We ran WC on zinc-blende magnesium selenide in F-43m, cubic (applied [001]–[110] shear of +3.6%) and found that its strain energy per atom is 2.330 meV atom⁻¹ and its τ is 0.791 GPa.

We ran DFT (PBEsol) on TaWTi in Amm2, orthorhombic and found that its electron-phonon resistivity at 300 K is 23.8 μΩ cm.